First-principles data

NiCu11Ge4 (space group P21/m) / HSE06 hybrid DFT / atomic volume 12.6 Å³ per atom
Na₂Si₂O₅ (space group P2₁/c) / r2SCAN meta-GGA / formation energy from the elements -2.72 eV/atom; vs lab value: formation enthalpy -2473.6 kJ/mol (monoclinic, 298 K)
Ag₁₅CuTa₁₅NbO₄₈ (space group P1) / r2SCAN meta-GGA / electron effective mass in the lightest direction 0.40 mₑ / m*_e along the heaviest axis 1.17 mₑ / vertical energy gap from the conduction band edge to the next band up 0.03 eV / smallest vertical gap to the next band up among states near the conduction band edge 0.01 eV / abs(E_c↑ − E_c↓) 0.00 eV / vertical energy spacing from the valence band edge to the next band below 0.49 eV
Al₃W₄N₈(101̄1) (space group P6₃/mmc) / r2SCAN meta-GGA / surface formation energy 2.15 J/m2
CsAg₂VSeS₃ (space group Pna2₁) / r2SCAN+rVV10 (remark: another defect is cheaper) / minimum anti-site pair energy 1.45 eV
Li₂Ca₂Sn₂Te₅ (space group P3̄m1), interstitial hydrogen / the study of a defect (r2SCAN+rVV10, against HSE06's band edges) / E_form (mid-gap Fermi level, growth conditions favoring the defect) 1.61 eV
Ni₄Ga₄Sn (space group P4/nmm) / r2SCAN meta-GGA / B_0 143 GPa
Al₄Si₃O₁₂ (space group I4̄2d), interstitial copper / r2SCAN, against HSE06's band edges / donor energy level below the bottom of the conduction band 1.09 eV / ionisation energy of the defect's deepest level with respect to the closer band edge 2.24 eV
CaHfN₂ (space group R3̄m), neutral vacancy on the nitrogen sublattice / r2SCAN meta-GGA / vacancy-induced change in total magnetic moment 0.00 μ_B
cubic antiperovskite Sr₃GeO / HSE06 hybrid DFT / calculated E_g^dir 0.24 eV
NbPd2Pt (space group I-4m2) / r2SCAN meta-GGA / shear elastic modulus 98 GPa / Young's modulus 259 GPa
double perovskite Sr₂SmSbO₆ / r2SCAN meta-GGA / crystal density 6.21 g/cc / decomposition energy ΔE_d (compound minus competing phases) -42 meV per atom; vs lab value: Sr2SmSbO6 (tetragonal): density 6.26 g/cm³
Fe2Pt (space group P2/m) / r2SCAN meta-GGA / crystal density 12.66 g/cc / decomposition energy ΔE_d (compound minus competing phases) 53 meV per atom / E_coh 5.19 eV/atom / Fermi-level density of states 0.59 per eV per atom
La₃Ge₂Si(010) (space group Cmcm) / RPBE (remark: on (010), with the saddle 0.06 eV below the gas) / dissociative adsorption barrier of gas-phase N₂ (RPBE) 0.00 eV
Pd₄Cu₅Zn (space group R3m) / r2SCAN meta-GGA / magnetic moment 0.00 μB/atom
La₅Sn₃ (space group P6₃/mcm) / r2SCAN meta-GGA / formation energy from the elements -0.83 eV/atom
TaReBe (space group Cmcm) / r2SCAN meta-GGA / B_0 248 GPa
A15 Nb₃Ge(221) / r2SCAN+rVV10 / electron work function 3.89 eV
Hf₆TiN₈(100) (space group Fm3̄m) / r2SCAN meta-GGA / H₂ adsorption energy ΔE_ads in the molecular state from r2SCAN -0.18 eV
Ca₃EuSe₂S₂ (space group I4/mmm) / r2SCAN+rVV10 / crystal density 4.11 g/cc / decomposition energy ΔE_d (compound minus competing phases) 28 meV per atom / E_coh 4.96 eV/atom / Fermi-level density of states 0.14 per eV per atom
Zr₂TiSi(310) (space group P4₂/n) / r2SCAN meta-GGA / surface formation energy 1.89 J/m2
Cu₂(HCO₃)(NO₃)₃ (space group P1̄) / r2SCAN+U+rVV10 (remark: the magnetic order is undecided) / magnetic moment 0.00 μB/atom
Ni₃Sn₂Sb (space group Cmcm) / r2SCAN meta-GGA / B_0 128 GPa
Fe₆GaAl (space group Cmmm), neutral vacancy on the iron sublattice, Fe-rich chemical potentials / r2SCAN meta-GGA / formation energy 1.68 eV